Compound & Space group & Functional & Volume per atom [Å3/atom] \\
\hline
cadmium zinc telluride CdZn2Te3 & Imm2 & r²SCAN & 30.6 \\
strontium iron nitride SrFeN2 & Cmce & r²SCAN & 13.9 \\